Calculated properties

* MgScON [P4/mmm]: DFT (r2SCAN) valence-band separation E_v1 − E_v2 0.00 eV
* V2PbNa2O7 [No. 155]: DFT (r2SCAN) atomic volume 18.8 Å³/atom